bare Ru(0001), ordered monolayer of the thiol C11H25NS (R-SH → RS* + ½ H2, R = 11-aminoundecyl) by optB88-vdW on rev-vdW-DF2 geometries (remark: not checked against measurements; a small difference, which magnifies errors) -> grafting energy per additional molecule between grafting densities of 3.97 and 4.54 nm⁻² (negative = favourable) -3.5 eV, grafting energy per additional molecule between grafting densities of 4.54 and 5.29 nm⁻² (negative = favourable) -2.8 eV
bare Mo(110) slab, inhibitor layer of HCOOH (bound by HCOOH → CHO2* + ½ H2), in-plane cell area 1.54 nm² by optB88-vdW//r²SCAN+rVV10 (remark: r2SCAN+rVV10 missed its lab check on layers' densities and losses) -> coverage-dependent reaction energy per added molecule (5.2 to 6.5 molecules per nm²) -2.20 eV